SrRuSn3 (I4mm, tetragonal) by r²SCAN => formation energy -0.4 eV per atom
HfRuC (P-62m, hexagonal) by r²SCAN => formation energy -0.3 eV per atom
Hf5In3B (P63/mcm, hexagonal) by r²SCAN => formation energy -0.4 eV per atom
BaAg2MnV2O8 (P-3) by r2SCAN+U => formation energy -2.1 eV per atom
Sr2In3Sn3 (Pmmm, orthorhombic) by r²SCAN => formation energy -0.4 eV per atom
YMnGa4 (Pmma, orthorhombic) by r²SCAN => formation energy -0.4 eV per atom
CsInNpBr6 (P312, trigonal) by r2SCAN+rVV10 => formation energy -1.5 eV per atom
TlSnVF6 (P1, triclinic) by r2SCAN+U => formation energy -2.7 eV per atom
Y3Ga5 (Pnma, orthorhombic) by r²SCAN => formation energy -0.7 eV per atom
Sr2AgGa3Sn4 (P-4m2, tetragonal) by r²SCAN => formation energy -0.3 eV per atom
RbCuF3 (P4/mbm, tetragonal) by r²SCAN => formation energy -2.4 eV per atom
Mg3Au5 (P4/mmm, tetragonal) by r²SCAN => formation energy -0.5 eV per atom